First-principles data

1. cubic La2O3 (Ia-3, no. 206), Ta_La center, Wyckoff position 24d, coordinated by 6 O at an average distance of 2.45 Å: DD-RSH-CAM (remark: this charge state isn't settled) minimum Ta–O interatomic distance in charge state +2 1.97 angstrom, magnitude of the Ta displacement from its lattice site for defect charge +2 0.05 angstrom, minimum Ta–O interatomic distance in charge state 0 1.91 angstrom, magnitude of the Ta displacement from its lattice site for defect charge 0 0.82 angstrom